Compound	Space group	Case	Theory	Remark	Principal ²⁹Si hyperfine value (smallest in size) [MHz]	Principal ²⁹Si hyperfine value (middle in size) [MHz]	Principal ²⁹Si hyperfine value (largest in size) [MHz]
4H-SiC	P6$_3$mc	complex formed by substitutional vanadium on the Si site and substitutional P on the Si site, 4H polytype, charge +1, spin 1/2, on the quasi-cubic site of Si and the quasi-cubic site of Si, about C1 symmetry, nucleus: Si with 4 C at 1.87 to 1.89 Å, 3.15 Å from the atom with the most spin	HSE06	the isotropic part lacks core polarization	-25.9	-26.2	-31.7